{"formula": "LiCa₇Cu₁₆O₃₂", "sg": "P1", "xc": "r2SCAN+U", "maximum local moment m_max [μ_B]": 0.08, "net magnetization [T]": 0.02, "absolute spin polarisation at the Fermi level [%]": 85, "energy change from FM to the most stable non-FM ordering [meV per magnetic atom]": 4}